DFT results

reaction NbCl5(g) + e⁻ → NbCl4⁺(g) + Cl(g) + 2e⁻ by PBE0-D3(BJ)//ωB97X-D3(BJ) (remark: not checked against measurements) => thermochemical reaction threshold ΔE(0 K) 10.66 eV
bare TiN(100), reaction NMe3 → C3H8N* + H* (by C-H scission, on the surface's metal atoms; NMe3 = trimethylamine), 1.16 nm² cell by optB88-vdW//r2SCAN+rVV10 (remark: r2SCAN+rVV10 missed its lab check on barriers) => activation energy from the adsorbed state 1.90 eV, E_TS relative to the separated reactants 0.81 eV